{"compound": "Nb3WMo4", "space_group": "P4/mmm", "method": "HSE06", "calculated electronic band gap [eV]": 0.0}
{"compound": "tetragonal ScRh2PtB", "space_group": "P4/mmm", "method": "HSE06", "c33 [GPa]": 433.7, "c44 [GPa]": 68.77, "polycrystalline Poisson's ratio ν (Hill average)": 0.306, "longitudinal sound velocity vl (polycrystalline) [km s⁻¹]": 5.647, "polycrystalline transverse sound velocity [km s⁻¹]": 2.984, "θD^el [K]": 412.8}
{"compound": "BeZnTe2", "space_group": "Cm", "method": "PET-OMat-S (machine-learned potential)", "ΔEf [eV per atom]": -0.4}
{"compound": "cubic ZrIrCoAl", "space_group": "F-43m", "system": "-1.2% biaxial strain in the (001) plane", "method": "r2SCAN", "remark": "without LO-TO splitting", "highest optical phonon frequency at Γ [cm-1]": 297}
{"compound": "YNi4Sn", "space_group": "Cmmm", "method": "HSE06", "remark": "without LO-TO splitting", "highest optical phonon frequency at Γ [cm-1]": 310}
{"compound": "diamond (carbon)", "system": "-1.5% uniaxial strain along [110]", "method": "r2SCAN", "strain-induced change in total energy [meV atom⁻¹]": 5.041, "uniaxial stress (tension positive) [GPa]": -18.70}
{"compound": "MnP-type palladium monosilicide", "system": "-2.4% uniaxial strain along [001]", "method": "PBEsol", "lowest zone-center optical phonon frequency (negative if imaginary) [cm-1]": 91.63}
{"compound": "orthorhombic In5As2Sb3", "space_group": "Imm2", "system": "-4.5% biaxial strain in the (001) plane", "method": "PBEsol", "strain-induced change in total energy [meV atom⁻¹]": 28.29, "avg. in-plane stress (+ = tension) [GPa]": -3.309}
{"compound": "rhombohedral CaPd2Sn", "space_group": "R-3m", "system": "+4.5% uniaxial strain along [1-100]", "method": "HSE06", "density of states within about 0.2 eV of the Fermi energy [states/eV per atom]": 0.425, "average Fermi velocity [10⁵ m/s]": 8.248, "uniaxial stress (tension positive) [GPa]": 4.090}
{"compound": "trigonal Pb2CdSTe2", "space_group": "P-3m1", "method": "evGW0@PBEsol", "calculated electronic band gap [eV]": 0.7}
{"compound": "orthorhombic Mo2CoB2", "space_group": "Immm", "system": "+1% biaxial strain in the (001) plane, other dimensions held", "method": "r2SCAN", "nearest-neighbor distance averaged over all atoms [Å]": 2.104, "shortest B–neighbor distance in the first coordination shell [Å]": 1.884, "distance from B to its farthest first-shell neighbor [Å]": 2.088}
{"compound": "tetragonal AlSc2Zr", "space_group": "P4/mmm", "method": "SOGGA", "calculated electronic band gap [eV]": 0.0}